Computed values

| Formula | Symmetry | System | Theory | Remark | Result | observed |
|---|---|---|---|---|---|---|
| reidite (zirconium(IV) silicate) | I41/a | - | HSE | - | calculated lowest direct bandgap 6.08 eV | - |
| Ba2Hg6Sc3CrRu4O24 | R-3 | - | HSE | - | calculated band gap Eg 1.38 eV | - |
| CrNbO5 | P1 | - | r2SCAN+U+rVV10 | the magnetic order is undecided | maximum magnetic moment on an individual atom 2.29 μ_B; magnetization 0.00 T; energy by which FM order is favored over the best competing order -1 meV per magnetic atom | - |
| EuTiCr3As5 | R-3m | - | r²SCAN | - | atomic volume 18.7 Å³/atom | - |
| Sc8FeRu3Cd4 | Pm-3m | - | r²SCAN | - | elastic shear modulus 44 GPa; Young's modulus of elasticity 115 GPa | - |
| Lu2ZrO5 | P21/c | - | r²SCAN | - | magnetization M 0.00 Bohr magnetons per atom | - |
| La2Fe2GaGe3 | P1 | - | r²SCAN | - | atomic volume 20.2 Å³/atom | - |
| LiCo2Rh | P4/mmm | - | r²SCAN | - | formation enthalpy 0.08 eV/atom | - |
| InI (indium monoiodide) | Cmcm | - | the RPA on formation and cohesion (on r2SCAN's orbitals) | - | energy of formation from the elements within the RPA -0.56 eV/atom; RPA atomization energy per atom 2.39 eV/atom | formation enthalpy -116 kJ/mol (298 K), cohesive energy 2.35 eV per atom |
| Ag2TeO3 (silver(I) tellurite) | P21/c | - | r2SCANh | - | calculated lowest direct bandgap 3.11 eV; calculated band gap with SOC 2.91 eV; mass density 7.07 g/cm^3; signed distance to the hull of all other phases (positive above) 25 meV atom⁻¹ | - |
| CsPtGe | Cmce | - | r²SCAN | - | mass density 6.74 g/cm^3; signed distance to the hull of all other phases (positive above) -27 meV atom⁻¹; E_coh 3.88 eV/atom; N(EF) 0.27 per eV per atom | - |
| CsFeMoO5 | Pnma | - | r2SCAN+U | - | magnetization M 0.00 Bohr magnetons per atom | - |
| Ga5BiP4 | Pmm2 | - | r2SCAN+rVV10 | - | magnetization M 0.00 Bohr magnetons per atom | - |
| Ti4MnCo3 | Im-3m | double counting: fixed, bands: r2scan, kelvin: 600 | r2SCAN+DMFT at 600 K with a fixed double counting, paramagnetic | - | DMFT-calculated electronic gap of the paramagnet 0.0 eV; ratio of the DMFT effective mass to the band mass 1.41; DMFT-calculated electronic heat capacity coefficient per f.u. 18.8 mJ/(mol K²); largest long-lived local moment of the paramagnet along a single axis from dynamical mean-field theory 0.29 μ_B; maximum DMFT instantaneous local moment √⟨m_z²⟩ 1.69 μ_B | - |
| CrVTe4 | P-6m2 | - | r2SCAN+rVV10 | - | formation enthalpy -0.32 eV/atom | - |
| Mn4Ni3Cu9 | P4/mmm | - | r²SCAN | - | maximum magnetic moment on an individual atom 3.76 μ_B; magnetization 0.00 T; absolute DOS spin polarization at EF 0.00 %; energy by which FM order is favored over the best competing order -57 meV per magnetic atom | - |